Simulation summary

We ran non-SCC DFTB+LJ (tight binding) on C16H30Si2 (P-1) (at 1 GPa) (remark: doubtful) and found that its hole mass (harmonic mean over directions) is 8.214 m_e.
When orthorhombic InGeTe2 (#74) is calculated with PET-MAD-S 1.6 (machine-learned potential), the bulk modulus is 43 GPa.